DFT results

Ga6N5As (space group No. 155), 4.5 GPa
functional: GFN1-xTB (tight binding)
remark: doubtful: it relaxed to a cell whose proportions differ from the given one's by over 8%
volume: 14.3 Å³ per atom